Calculated properties

FeCo6(0001) surface (#148) / r2SCAN / surface energy 2.43 J m⁻²